At the r2SCAN level, delafossite CuCoO2 shows a mass density of 6.56 g cm⁻³, a signed distance to the hull of all other phases (positive above) of -57 meV/atom and an E_coh per atom of 4.69 eV atom⁻¹.